compound; symmetry; case; method; remark; result
Zr4InN2; Cmcm; neutral Zr vacancy (3-fold site), 28-atom cell; HSE; -; mean density of states in a window of roughly ±0.4 eV centred on EF 0.309 states/eV per atom
tetragonal Ag1 Cu1 Sb1; P4/nmm; -; r²SCAN+SOC; -; mean density of states in a window of roughly ±0.4 eV centred on EF 0.303 states/eV per atom
orthorhombic Nb1 Ni4 Rh2 W1; Cmmm; -; HISS; -; "mean density of states in a window of roughly ±0.4 eV centred on EF 0.632 states/eV per atom; mixing enthalpy with respect to P4/mmm WRhNi2 and P4/mmm NbRhNi2 12.23 meV atom⁻¹"
trigonal N2 Sc3; P-3m1; substitutional phosphorus impurity at the nitrogen site (P_N), 1 of 14 replaced; DFT-LDA; -; mean density of states in a window of roughly ±0.4 eV centred on EF 0.404 states/eV per atom
monoclinic Bi4 Ti1; C2/c; substitutional scandium impurity at the titanium site (Sc_Ti), 1 of 6 replaced; HSE; -; mean density of states in a window of roughly ±0.4 eV centred on EF 0.540 states/eV per atom
Cu4ZnAl3; Pmma; Sn substituting for Al (site 1 of 3), 1 in 12; HSE; -; mean density of states in a window of roughly ±0.4 eV centred on EF 0.178 states/eV per atom
tetragonal Cu1 Ni1 Zr4; P4/mcc; neutral vacancy on the zirconium sublattice (V_Zr), 24-atom simulation cell; HSEsol; -; mean density of states in a window of roughly ±0.4 eV centred on EF 0.821 states/eV per atom
tetragonal Au2 Ni1 Sc3; P4/mmm; substitutional copper impurity at the gold site (Cu_Au), 1 of 8 replaced; r²SCAN; -; mean density of states in a window of roughly ±0.4 eV centred on EF 0.687 states/eV per atom
monoclinic As3 In7 Sb4; C2/m; substitutional mercury impurity at the indium site (Hg_In) (next to 1 As and 5 Sb), 1 of 21 replaced; HISS; -; mean density of states in a window of roughly ±0.4 eV centred on EF 0.385 states/eV per atom
YCo2In; Pmma; Cd substituting for In, 1 in 8; vdW-DF2; -; "mean density of states in a window of roughly ±0.4 eV centred on EF 1.212 states/eV per atom; near-EF spin polarization -47.81 %; total magnetization of the cell 18.63 Bohr magnetons; max. atomic spin moment ms 1.411 Bohr magnetons"
La2Ni3IrGe4; Cmm2; As substituting for Ge (next to 2 Ir and 2 Ni), 1 in 12; HSE; -; mean density of states in a window of roughly ±0.4 eV centred on EF 0.440 states/eV per atom
rhombohedral Ag1 In3 S8 Sn2; R3m; substitutional tellurium impurity at the sulfur site (Te_S) (next to 1 Ag, 2 In and 1 Sn), 1 of 16 replaced; r²SCAN+rVV10; -; mean density of states in a window of roughly ±0.4 eV centred on EF 0.089 states/eV per atom
hexagonal In1 N1 Zr2; P63/mmc; substitutional lead impurity at the indium site (Pb_In), 1 of 8 replaced; GGA-PBEsol; -; mean density of states in a window of roughly ±0.4 eV centred on EF 0.406 states/eV per atom
orthorhombic Ge6 Mo2 Ti1; C222; neutral vacancy on the germanium sublattice (V_Ge) (next to 5 Ge, 2 Mo and 3 Ti), 36-atom simulation cell; r²SCAN+SOC; -; mean density of states in a window of roughly ±0.4 eV centred on EF 0.389 states/eV per atom
cubic Ba2 O6 Sc1 Ti1; Fm-3m; -; HSE; -; "mean density of states in a window of roughly ±0.4 eV centred on EF 0.304 states/eV per atom; near-EF spin polarization -94.54 %; G_VRH 70.63 GPa; E_VRH 183.5 GPa; c11 230.8 GPa; c12 113.1 GPa"
Pt13Ag3; Amm2; neutral Pt-on-Ag antisite (next to 2 Ag and 10 Pt), 32-atom cell; GGA-PBEsol; -; mean density of states in a window of roughly ±0.4 eV centred on EF 1.290 states/eV per atom
monoclinic Hf2 In3 Ti4; C2/m; neutral interstitial oxygen atom (O_i), 27-atom simulation cell; r²SCAN+rVV10; -; mean density of states in a window of roughly ±0.4 eV centred on EF 0.796 states/eV per atom
Ta5Nb2C7; R-3m; -; r²SCAN; -; mean density of states in a window of roughly ±0.4 eV centred on EF 0.311 states/eV per atom
tetragonal Ag1 Au1 In4; I422; -; r²SCAN; doubtful; mean density of states in a window of roughly ±0.4 eV centred on EF 0.324 states/eV per atom
rhombohedral Ir1 Mg4 Rh3; R-3m; substitutional cadmium impurity at the magnesium site (Cd_Mg) (next to 3 Ir and 5 Rh), 1 of 16 replaced; HSE12s; -; mean density of states in a window of roughly ±0.4 eV centred on EF 0.363 states/eV per atom
tetragonal As4 Co3 La2 Pt1; P-4m2; neutral antisite cobalt on the arsenic sublattice (Co_As) (site 2 of 3), 30-atom simulation cell; r²SCAN; -; "mean density of states in a window of roughly ±0.4 eV centred on EF 0.514 states/eV per atom; near-EF spin polarization -14.33 %; total magnetization of the cell 7.265 Bohr magnetons; max. atomic spin moment ms 1.918 Bohr magnetons"
TaNbMo2P4; P3m1; -; DFT-LDA; -; mean density of states in a window of roughly ±0.4 eV centred on EF 0.410 states/eV per atom
ThCo2P2; P4/nmm; Bi substituting for P (4-fold site), 1 in 12; vdW-DF2; -; "mean density of states in a window of roughly ±0.4 eV centred on EF 0.556 states/eV per atom; near-EF spin polarization 0.26 %; total magnetization of the cell 3.786 Bohr magnetons; max. atomic spin moment ms 0.805 Bohr magnetons"
tetragonal Ga3 La2 Pd1 Zn4; P-4m2; neutral antisite palladium on the zinc sublattice (Pd_Zn) (site 3 of 3), 30-atom simulation cell; r²SCAN+SOC; -; mean density of states in a window of roughly ±0.4 eV centred on EF 0.422 states/eV per atom
Pt2Co2SiGe; P4mm; Al substituting for Si, 1 in 4; rev-vdW-DF2; -; "mean density of states in a window of roughly ±0.4 eV centred on EF 0.940 states/eV per atom; near-EF spin polarization -37.53 %; total magnetization of the cell 4.484 Bohr magnetons; max. atomic spin moment ms 0.901 Bohr magnetons"
trigonal Al4 Mg1 Y1; P-3m1; substitutional tin impurity at the magnesium site (Sn_Mg), 1 of 6 replaced; GGA-PBEsol; -; mean density of states in a window of roughly ±0.4 eV centred on EF 0.460 states/eV per atom
tetragonal La5 Sn1 Zn2; I4/mcm; neutral lanthanum interstitial (La_i), 32-atom simulation cell; r²SCAN; -; mean density of states in a window of roughly ±0.4 eV centred on EF 0.934 states/eV per atom
monoclinic ordered Zr0.5Ti0.5Te2; P2/m; substitutional germanium impurity at the tellurium site (Ge_Te) (next to 1 Ti and 2 Zr), 1 of 16 replaced; rVV10; -; mean density of states in a window of roughly ±0.4 eV centred on EF 0.494 states/eV per atom
trigonal Hf1 Se6 Ta1 Zr1; P3m1; substitutional niobium impurity at the tantalum site (Nb_Ta), 1 of 4 replaced; rVV10; -; mean density of states in a window of roughly ±0.4 eV centred on EF 0.315 states/eV per atom
rhombohedral Ca2 Pt1 Rh3; R-3m; substitutional silver impurity at the rhodium site (Ag_Rh), 1 of 12 replaced; r²SCAN; -; mean density of states in a window of roughly ±0.4 eV centred on EF 0.635 states/eV per atom
tetragonal Al3 Co1 Mn2; P4/mmm; substitutional germanium impurity at the aluminum site (Ge_Al) (12-fold site), 1 of 12 replaced; GGA-PBEsol; -; "mean density of states in a window of roughly ±0.4 eV centred on EF 0.527 states/eV per atom; near-EF spin polarization -28.62 %; total magnetization of the cell 17.49 Bohr magnetons; max. atomic spin moment ms 2.208 Bohr magnetons"
tetragonal Mo6 Ta1 W1; P4/mmm; neutral antisite tantalum on the molybdenum sublattice (Ta_Mo) (site 3 of 3), 32-atom simulation cell; r²SCAN+SOC; -; mean density of states in a window of roughly ±0.4 eV centred on EF 0.447 states/eV per atom